We ran PBEsol+D3(BJ) on AgI₂In₄LiSe₆ [P1, triclinic] (remark: doubtful: it includes the strain energy of another functional's geometry) and found that its mixing enthalpy with respect to Cm AgIn₂Se₃I and Cm LiIn₂Se₃I is -0.246 meV atom⁻¹.